crystal	symmetry	method	mean atomic volume [Å^3/atom]
Ga2InBi3	P-3m1	DFT-PBEsol	26